Computed values

- Ru(cod) adsorbed on Ru(0001), cod: 1,5-cyclooctadiene: RPBE//rev-vdW-DF2 (remark: the same calculation in rev-vdW-DF2 missed its lab check) formation energy (against Ru(s), CH4(g) and H2(g)) 9.79 eV
- NH2 adsorbed on Mo(111): r2SCAN+rVV10//rev-vdW-DF2 (remark: the same calculation in rev-vdW-DF2 missed its lab check) formation energy (against NH3(g) and H2(g)) -1.33 eV
- BOC(CF3)(CHC(CF3)(O)) adsorbed on Rh(211): optB88-vdW//rev-vdW-DF2 (remark: the same calculation in rev-vdW-DF2 missed its lab check) formation energy (against BH3(g), H2O(g), CH4(g), HF(g) and H2(g)) 5.17 eV
- single F-for-O substitution in a low-density model of amorphous InGaZnO4 at 4.75 g/cm³, O site with Ga–O = 1.82 Å and In–O = 2.15, 2.16 Å before defect formation, EF = E_CBM, chemical potentials from ½F2 and ½O2: HSE06 (remark: a learned potential made the glass; not checked against measurements; one site in one model; includes a lasting rearrangement of the glass) formation energy (charge -1) -0.45 eV